We ran rev-vdW-DF2 on atomic Cu adsorbed on Al-terminated θ-CuAl2(001) (remark: the surface itself rearranges) and found that its shortest Cu-Al distance (adsorbate Cu, surface Al) is 2.35 Å and its minimum Cu-Cu bond length between adsorbate and surface is 2.54 Å.